EAM (force field) gives ordered Mo₀.₂₅W₀.₇₅ (space group Immm, No. 71) ((010) biaxial strain, ε = -2%) an average volume per atom of 15.5 Å^3/atom.
DFT-PBEsol predicts that CsGeSb (space group P3m1) has an average volume per atom of 34.9 Å^3/atom.